First-principles data

compound, symmetry, system, method, remark, result
magnesium at the coincidence-lattice interface of rhodium (111) with the oxygen-terminated (0001) face of α-quartz SiO₂, -, "one impurity atom per 0.81 nm², near-coincidence match of 13:4 surface cells, in-plane rotation 13.9°, misfit accommodated by straining SiO₂ -1.5% and -1.5%", RPBE, "not checked against measurements; an idealized interface, with no sites tried inside the SiO2; a lower, rearranged form isn't counted", segregation energy from a substitutional site in bulk Rh (negative if bound) (most stable site) -2.24 eV
HF-induced splitting of Ga(OH)₂(H₂O)-PH₂ (GaP model cluster) at its Ga–P bond under aqueous conditions, -, "no further explicit waters, etchant at 1 mol/L, a path on which the metal first binds the new group", ωB97M-V/SMD//B3LYP-D4, this method missed its lab check; includes the metal's uptake of water; the metal may hold too few waters, electronic energy of the product complex relative to the separated reactants -63.9 kJ/mol
"methylated a-SiO₂ representing SiOCH, with surface densities of 2.8 nm⁻² for Si-CH₃ and 1.4 nm⁻² for OH", -, "reaction O-H* + Ru(acac)2(CO)2 → O-Ru(acac)(CO)2* + Hacac (Ru(acac)2(CO)2 = bis(acetylacetonato)dicarbonylruthenium), 10 Pa gas pressure, 1.45 nm² cell", transition-state theory on rev-vdW-DF2//r2SCAN+rVV10, this method missed its lab check on sticking probabilities; one patch of a glass that a learned potential made; the slab may have a lower form, log10 of the rate constant of the reaction from the adsorbed state in s⁻¹ (250 °C) 0.7
bare ruthenium(0001), -, "reaction CoCp(CO)2 → Co(C5H5)(CO)* + CO* (CoCp(CO)2 = dicarbonyl(cyclopentadienyl)cobalt) at a full inhibitor layer of bis(dimethylamino)dimethylsilane (bound by SiMe2(NMe2)2 → SiC6H17N2* + ½ H2; 1.9 per nm²), 10 Pa gas pressure, 1.57 nm² cell", transition-state theory on rev-vdW-DF2//r2SCAN+rVV10, "not checked against measurements; from a constrained structure, not a true saddle; the inhibitors move aside, over an unknown barrier; the rate leaves out the wait in a deeper state, so may be far too fast; the top may be a constrained point on the way into the layer; with estimated vibrations", "log10 of the net rate per site in s⁻¹, ignoring competing reactions (150 °C) -1.6; log10 of the net rate per site in s⁻¹, ignoring competing reactions (250 °C) -1.5; log10 of the net rate per site in s⁻¹, ignoring competing reactions (350 °C) -1.4"
HfOsSi, P-62m, r2SCAN structure, PBEsol + Boltzmann transport with a constant mean free path, not checked against measurements, "transverse orbital magnetoresistance Δρ/ρ (averaged over three axes, with field times mean free path at 100 T nm) 1.7 %; transverse orbital magnetoresistance Δρ/ρ (averaged over three axes, with field times mean free path at 1000 T nm) 56 %; longitudinal orbital magnetoresistance Δρ/ρ (averaged over three axes, with field times mean free path at 100 T nm) 0.72 %; longitudinal orbital magnetoresistance Δρ/ρ (averaged over three axes, with field times mean free path at 1000 T nm) 13 %"
amorphous InGaZnO4 with 6.9 OH per nm², -, "reaction O-H* + InCl3 → O-InCl2* + HCl (first ligand exchange), 1.16 nm² cell", HSE06-D3(BJ)//r2SCAN+rVV10, one patch of a glass that a learned potential made, "theoretical gap of the thin slab with its surface states (before the step) 3.01 eV; highest occupied level of the slab (before the step, relative to vacuum) -6.69 eV; lowest unoccupied level of the slab (before the step, relative to vacuum) -3.68 eV; theoretical gap of the thin slab with its surface states (at the transition state) 2.92 eV; theoretical gap of the thin slab with its surface states (after the step, with any gaseous product gone) 2.97 eV; highest occupied level of the slab (after the step, with any gaseous product gone, relative to vacuum) -7.34 eV"
gaseous Ta(OMe)3⁻, -, anion of: trimethoxotantalum, ωB97M-V//ωB97X-D3(BJ), the ion is at best metastable, ground-state spin multiplicity 2
amorphous HfSiO₄ with one added Ir atom, -, "defect charge +2, E_F at mid-gap, mean over cells (lowest-energy site in each)", HSE06 on r2SCAN geometries, not checked against measurements; a learned potential made the glass, solution energy (against a free Ir atom) -2.84 eV
free-standing (111) slab of polar orthorhombic (Pca21) HfO₂ with 8 cation layers, -, "P ∥ c, OH⁻(ads) on the P+ face and H⁺(ads) on the P− face, 1 of each per 45 Å² cell", r2SCAN+rVV10, not checked against measurements, mean bond length of OH bound to 2 cations (at the polarization's positive face) 2.25 Å; mean Bader charge of OH bound to 2 cations (at the polarization's positive face) -0.69 e
Nb₂CS₂, R3̄m, relaxed using the r2SCAN functional, PBEsol + Boltzmann transport with a constant mean free path, "the same calculation in r2SCAN missed its lab check; without dispersion, so weakly bound layers or chains may lie too far apart; the mean Hall coefficient's sign depends on the scattering that is assumed; so anisotropic that a polycrystal's value can lie far from the mean", apparent carrier density from the size of the mean Hall coefficient at 295 K 3.29 ×10²² cm⁻³; Hall mobility at 295 K per nm of mean free path 0.949 cm²/(V s)
NbSi₂, P6₄22, "(112̄0)-oriented surface, outer planes as cut: NbSi2/Nb2Si2/Si2/NbSi2 at depths of 0.0/1.2/1.3/2.4 Å", RPBE//rev-vdW-DF2, not checked against measurements, surface energy 1.98 J/m²
gaseous TiCl3(NH3)⁻, -, "triplet, anion of: amminetrichlorotitanium", ωB97X-D3(BJ), -, Ti-Cl distance (center to ligand) 2.410 Å; Ti-N distance 2.256 Å; smallest Cl-Ti-Cl angle 119 degrees; largest Cl-Ti-Cl angle 120 degrees; smallest Cl-Ti-N angle 94 degrees; largest Cl-Ti-N angle 95 degrees
aqueous reaction of water with the GeS₂ model cluster GeH₂(OH)-SGeH₃ that breaks the Ge–S bond, -, "in neat water with 3 additional explicit waters, associative route", LC-ωPBE-D3(BJ)/SMD//B3LYP-D4, "this method missed its lab check; the change with temperature is unreliable; rough, as its top isn't a saddle", "log10 of the Eyring rate per bond in s⁻¹ (80 °C, in pure water) -2.9; log10 of the Eyring rate per bond in s⁻¹ (160 °C, in pure water) -1.6"
bare copper(111), -, "reaction [C5H7O2]* + Hf(NMe2)4 → NMe2* + [C5H7O2]Hf(NMe2)3* (Hf(NMe2)4 = tetrakis(dimethylamido)hafnium) at a full inhibitor layer of acetylacetone (enol) (bound by Hacac → C5H7O2* + ½ H2; 2.7 per nm²), less one molecule per cell,, supercell area of 1.48 nm²", rev-vdW-DF2//r2SCAN+rVV10, "not checked against measurements; from a constrained structure, not a true saddle", transition-state energy (relative to the separated reactants) -1.04 eV; activation barrier (from the adsorbed state) -0.25 eV
isolated neutral Ni–Pt diatomic system, -, "b = 0 trajectory on the lowest electronic state found, as a function of relative translational energy", scalar-relativistic MP2, "not checked against measurements; lacks spin-orbit coupling, which matters here; less sure, as one determinant describes the pair poorly; far from CCSD(T), as second order isn't enough", distance of closest approach (at 10 eV) 1.509 Å
F on O's site in amorphous In-Ga-Zn oxide (In:Ga:Zn = 2:1:3), -, "at an O site originally bonded to Zn at 1.98 Å, Zn at 2.02 Å, In at 2.07 Å, In at 2.23 Å", HISS, a learned potential made the glass; not checked against measurements; one site in one model, "reaction energy of filling the O vacancy (negative if favourable) (from ½F2, charge 0 when empty and +1 when filled, Fermi level at the conduction band minimum) -4.14 eV; reaction energy of filling the O vacancy (negative if favourable) (from ½F2, charge +2 when empty and +1 when filled, Fermi level at the conduction band minimum) -6.05 eV"